## La6As2SbBi3 in C2/m, no. 12, external pressure of 6 GPa
HISS results
average volume per atom: 31.1 Å³ per atom

## Mo2TaTi in Pmmm, no. 47
MS-PBEl results
average volume per atom: 16.2 Å³ per atom

## Cd3ZnMg2Se4Te2 in P1, no. 1
DFT-r2SCAN results
average volume per atom: 29.0 Å³ per atom

## Hg5S3SeTe in R3m, no. 160
r2SCAN+D3(BJ)-ATM results
average volume per atom: 28.1 Å³ per atom